DFT results

Q: What does HSE06 hybrid DFT give for CdZnIn4O8 (#160)?
A: The calculated E_g (direct) is 2.065 eV.

Q: What does r2SCAN meta-GGA give for KY2F7 (#65) (on the lattice of KSc2F7) (remark: without LO-TO splitting)?
A: The highest Γ-point phonon frequency is 660 1/cm.

Q: What does vdW-DF-cx give for ZrIrCoAl (F-43m) (+1.2% biaxial strain in the (001) plane)?
A: The average DOS within approximately ±0.2 eV of the Fermi level is 0.403 states/eV per atom, the average Fermi velocity is 3.501 10⁵ m/s, the spin polarization around the Fermi energy is 51.80 %, the maximum atom-resolved spin moment is 0.950 μB, the E_strained − E_unstrained is 3.287 meV atom⁻¹ and the mean in-plane stress σ_∥ (positive = tensile) is 2.979 GPa.

Task: estimate the SevenNet-l3i5 (machine-learned potential) result for HfZr2TiO8 (#121) (+1% biaxial strain in the (001) plane).
Answer: atomic volume 11.5 Å³/atom